At the r2SCAN level, the (001) surface of HoRu2SiC in Cmcm (Ru termination above C and, on the other side, HoSi termination above Ru) shows a mean surface excess energy per unit area of 2.24 J m⁻² and a directionally averaged mean tensile surface stress f of 1.4 N/m. According to r2SCAN, the (101) surface of Zr3TiBi2 in Immm (a half layer of Bi termination above Zr) has a mean surface excess energy per unit area of 1.35 J m⁻² and a directionally averaged mean tensile surface stress f of 1.3 N/m. According to r2SCAN, the (10-10) surface of YPt2B in P6222 (a half layer of Pt termination above YB and, on the other side, a half layer of Pt termination above Pt) has a mean surface excess energy per unit area of 1.83 J m⁻² and a directionally averaged mean tensile surface stress f of 1.7 N/m. At the r2SCAN level, the (211) surface of Fe5Al8 in I-43m (ending in half a plane of Al over 2 Al and 2 Al and, on the other side, ending in half a plane of Al over FeAl) shows a mean surface excess energy per unit area of 1.72 J m⁻² and a directionally averaged mean tensile surface stress f of 2.1 N/m. According to r2SCAN, the (011) surface of Mo2Ir3B5 in Imm2 (Mo termination above B, Ir, B, Mo and B and, on the other side, Ir termination above B, B, Ir and B) has a mean surface excess energy per unit area of 3.23 J m⁻² and a directionally averaged mean tensile surface stress f of 0.8 N/m. At the r2SCAN level, the (101) surface of orthorhombic Cu2GeSe3 in Imm2 (2 Cu termination above Ge and, on the other side, 3 Se termination above Ge) shows a mean surface excess energy per unit area of 0.33 J m⁻² and a directionally averaged mean tensile surface stress f of 0.5 N/m. According to r2SCAN+rVV10, the (20-1) surface of Ge2Se3S in Cm (Se termination above S and, on the other side, Se termination above Se and 2 Ge) has a mean surface excess energy per unit area of 0.13 J m⁻² and a directionally averaged mean tensile surface stress f of -0.1 N/m. According to r2SCAN, the (001) surface of Sr3Al2P4 in C2/c (a half layer of Sr termination above AlP) has a mean surface excess energy per unit area of 0.73 J m⁻², an occupied surface-state level above the bulk VBM of 0.43 eV and a directionally averaged mean tensile surface stress f of 0.1 N/m. At the r2SCAN level, the (110) surface of Sc3Zn3O in Fd-3m (ending in half a plane of Zn over 2 Sc and, on the other side, ending in half a plane of Zn over Sc2Zn3O) shows a mean surface excess energy per unit area of 1.62 J m⁻² and a directionally averaged mean tensile surface stress f of 1.4 N/m. At the r2SCAN level, the (010) surface of Mn5Ge2 in Ibam (ending in Mn over Mn and Ge and, on the other side, ending in Mn over Ge) shows a mean surface excess energy per unit area of 1.37 J m⁻² and a directionally averaged mean tensile surface stress f of 0.5 N/m. According to r2SCAN, the (100) surface of YCr4Al8 in I4/mmm (YAl4 termination above Al and, on the other side, Al termination above Al and 4 Cr) has a mean surface excess energy per unit area of 1.50 J m⁻² and a directionally averaged mean tensile surface stress f of 0.9 N/m. According to r2SCAN, the (01-12) surface of Ca3Y3ScS8 in R-3m (CaYScS4 termination above S and, on the other side, S termination above Ca2Y2S2) has a mean surface excess energy per unit area of 0.59 J m⁻² and a directionally averaged mean tensile surface stress f of 1.1 N/m. At the r2SCAN level, the (101) surface of SrMgIn3 in I-4m2 (Mg termination above In and, on the other side, Sr termination above In) shows a mean surface excess energy per unit area of 0.75 J m⁻² and a directionally averaged mean tensile surface stress f of 0.8 N/m. At the r2SCAN level, the (101) surface of Ruddlesden-Popper Sr2MoO4 (O termination above Sr and, on the other side, Sr termination above O) shows a mean surface excess energy per unit area of 1.23 J m⁻² and a directionally averaged mean tensile surface stress f of 0.1 N/m. At the r2SCAN+rVV10 level, the (100) surface of Th3P4-type La3Te4 (a half layer of Te termination above La and, on the other side, a half layer of Te termination above 2 La) shows a mean surface excess energy per unit area of 0.68 J m⁻² and a directionally averaged mean tensile surface stress f of 0.5 N/m. At the r2SCAN level, the (111) surface of AlCr2Se4 in Fd-3m (Cr termination above Al and, on the other side, Al termination above 3 Se) shows a mean surface excess energy per unit area of 0.64 J m⁻² and a directionally averaged mean tensile surface stress f of 0.5 N/m.